Formula, Case, Method, Remark, "Fluorine binding energy (positive when bound, relative to the free atom) for a charge-conserving reaction at q = +1 [eV]", Binding energy with respect to atomic F (positive = exothermic binding) at E_F = E_V of amorphous In2O3 [eV], "Binding energy E_b referenced to an isolated F atom, positive for a bound state, for the Fermi level at the middle of the amorphous In2O3 band gap [eV]"
substitutional tin (Sn_In) with additional fluorine near the a-HfO2/a-In2O3 heterointerface, "6.6 Å deep in a-In2O3, measured from interface 1", DFT-r2SCAN, one site in one model; the passivant doesn't stay bonded at the defect; includes a wider rearrangement of the stack; not checked against measurements, 1.91, 3.50, 2.94